{"formula": "AlCo₂Ge", "sg": "#123", "xc": "r²SCAN", "electronic density of states near the Fermi level (within about 0.4 eV) [states/eV per atom]": 0.476}